First-principles data

With r²SCAN+rVV10, we obtain for monoclinic P21/c ZrO2 doped with 12.5% Ti on the cation sites (clamped to the polar phase's (111) plane at 0% biaxial strain, in its own lowest orientation, one quasi-random Zr28Ti4O64 cell) (remark: the monoclinic phase is strongly distorted) a density of 5.594 g/cm³ and an effective polar phonon frequency of 278 cm-1.

Calculations on an O atom (bonded to 2 In and 1 Ga; 2.92 Å from the defect) at an O vacancy holding one H (charge -1; as H on metal; the missing O was bonded to 2 In and 1 Ga; nearest metals Ga at 1.5 Å, In at 1.8 Å, In at 2.3 Å, Zn at 3.1 Å and Zn at 3.2 Å) in amorphous phase of InGaZnO4 (3 K/ps quench) with r²SCAN (remark: such values missed their lab check; a learned potential made the glass; it may ionize in a larger cell; metals trap two of the electrons, and in HSE06 such forms are almost never as stable as charge +1) yield a quadrupole coupling C_Q of ¹⁷O of 4.02 MHz and a field-gradient asymmetry η of 0.49.

Calculations on the gas-phase ion-pair formation e⁻ + W(CF3)Cl5 → WCl5⁻ + CF3⁺ + e⁻ with B2GP-PLYP-D3(BJ)//ωB97X-D3(BJ) (remark: not checked against measurements) yield a thermochemical threshold energy at 0 K of 6.83 eV.

With r²SCAN-D4/SMD//B3LYP-D4, we obtain for the aqueous oxidation of the Si-H bond of Si(GeH3)(SiH3)(OH)-H (a cluster model of SiGe) by peracetic acid (3 further explicit waters, etchant at 1 mol/L, an alternative to the lowest path found, multistep oxidation) (remark: this method missed its lab check) a Gibbs energy barrier at 25 °C (largest rise from the reactants or any minimum reached first) of 61.7 kJ/mol.

Calculations on CHC adsorbed on the Si-precovered (10.4 nm⁻²), Ni/Si-terminated (111) surface of NiSi (1.16 nm² cell) with rev-vdW-DF2 (remark: this method missed its lab check on clean surfaces) yield a formation energy (against CH4(g) and H2(g)) of 2.79 eV and a change in adsorption energy from the clean surface (positive if weaker) of -0.21 eV.

Calculations on the gas-phase reaction Al(N(CH3)2)2(dmap) → Al(CH3NCH2CH(CH3)O)(N(CH3)2)2 + CH3 (dmap: 1-dimethylamino-2-propoxide) with a collision-limit estimate on r²SCAN-D4//PBE0-D3(BJ) with Lindemann falloff (remark: not checked against measurements) yield a log10 of an upper bound on the rate constant in s⁻¹ (300 °C, in 100 Pa of N2) of -3.4.

Calculations on an interstitial O2 molecule in amorphous In-Ga-Zn oxide (In:Ga:Zn = 2:1:2) (at a site beside a void where it rests at charge 0 as a triplet O2 molecule, with O bonded to In at 2.57 Å, and O bonded to no metal) with DD-PBE0 (remark: a learned potential made the glass; not checked against measurements, and a related check on crystals missed; one site in one model) yield a transition level below conduction band (0/-2) of 0.93 eV, a transition level below conduction band (0/-1) of 1.18 eV and a transition level below conduction band (-1/-2) of 0.68 eV.

Calculations on Er on Ga's site in GaAl7N8 (space group Cm) (an ordered alloy, with chemical potentials relative to the elements of 0 eV for Er and 0 eV for Ga) with r²SCAN with HSE06 band edges (remark: the guest's 4f shell is frozen; not checked against measurements) yield a formation energy with Fermi level at valence band top (charge 0) of -0.57 eV, a formation energy with Fermi level at valence band top (charge -1) of 5.23 eV and a formation energy with Fermi level in mid gap of -0.57 eV.

With ωB97M-V/SMD//B3LYP-D4 with 12 explicit outer waters and a learned potential's vibrations, we obtain for the aqueous conversion of [Ca(C2H6O7P2)(H2O)5] (capped trigonal prismatic, singlet, ligand bound by 2 phosphoryl O, protonated at alcohol O and phosphoryl O ×2) to [Ca(C2H6O7P2)(H2O)6] (dodecahedral, singlet, ligand bound by 2 phosphoryl O, protonated at alcohol O and phosphoryl O ×2) (balanced by liquid water; ligand, in any protonation state: 1-hydroxyethane-1,1-diphosphonate) (remark: not checked against measurements; unsure by about 10 kJ/mol) a standard Gibbs energy change at 25 °C of 14.0 kJ/mol.

With r²SCAN+rVV10, we obtain for an unsupported 3-cation-layer slab model of the (11-20) surface of α-Al2O3 (corundum, R-3c) (indexed on a 4.8 × 4.8 × 13.0 Å cell, bare) (remark: not checked against measurements; it may have no barrier to the lower form; only metastable) a surface stress along the cell's 5.12 Å edge (positive if tensile) of 0.32 N/m, a surface stress perpendicular to the cell's 5.12 Å edge (positive if tensile) of 3.23 N/m and a magnitude of the shear surface stress along the cell's 5.12 Å edge of 1.47 N/m.

Calculations on SiH* on Si-terminated C54-TiSi2(111) with rev-vdW-DF2 (remark: this method missed its lab check) yield a formation energy (against SiH4(g) and H2(g)) of -0.17 eV.

Calculations on the reaction SiOCH(CH2N(CH3)2)(CH3)* → dmap* + Si* on Ni-terminated δ-Ni2Si(100) (axes b < a < c) (dmap: 1-dimethylamino-2-propoxide) with harmonic transition-state theory on r²SCAN+rVV10//rev-vdW-DF2 (remark: the same calculation in rev-vdW-DF2 missed its lab check on barriers; the saddle has no imaginary mode on a rigid slab) yield a log10 of the forward rate constant in s⁻¹ (200 °C) of 0.2, a log10 of the forward rate constant in s⁻¹ (300 °C) of 2.4 and a log10 of the forward rate constant in s⁻¹ (400 °C) of 3.9.

With transition-state theory on HSE06-D3(BJ)//r²SCAN+rVV10, we obtain for the reaction RuCpEt(CO)2 → Ru(C5H5)(CO)2* + Et* (RuCpEt(CO)2 = dicarbonyl(cyclopentadienyl)(ethyl)ruthenium) on hydroxylated monoclinic ZrO2(-111), with 4.5 bridging OH per nm² (1.33 nm² cell, gas at 10 Pa) (remark: r2SCAN+rVV10 missed its lab check on sticking probabilities; a higher saddle may lie on the way; a lower path may exist; the saddle covers only part of the step; with estimated vibrations) a log10 of the rate constant of the reaction from the adsorbed state in s⁻¹ (250 °C) of -5.8.

Calculations on argon interstitial migration in Al2Cu (space group I4/mcm, no. 140) (at the highest saddle for diffusion in three dimensions, Ar next to 4 Al and 2 Cu, host Al displaced off the lattice sites) with r²SCAN yield a shortest Ar-Al distance of 2.32 Å, a shortest Ar-Cu distance of 2.50 Å, a distance of Ar from the nearest ideal Al site (a vacated one) of 1.36 Å and a length of Ar's hop of 2.45 Å.

Calculations on gaseous CH3F (name: fluoromethane) with CCSD(T)//ωB97X-D3(BJ) yield a vertical ionization energy of 13.37 eV and an adiabatic ionization energy of 12.51 eV.

With RPBE//rev-vdW-DF2, we obtain for an adlayer of CO on Al/Sc-terminated Al3Sc(111) (1.16 nm² cell) (remark: not checked against measurements) a mean adsorption energy per adsorbate (negative if bound) (3.4 per nm²) of -0.79 eV, a mean adsorption energy per adsorbate (negative if bound) (5.2 per nm²) of -0.68 eV, a mean adsorption energy per adsorbate (negative if bound) (6.9 per nm²) of -0.58 eV, a mean adsorption energy per adsorbate (negative if bound) (8.6 per nm²) of -0.47 eV and a mean adsorption energy per adsorbate (negative if bound) (10.3 per nm²) of -0.40 eV.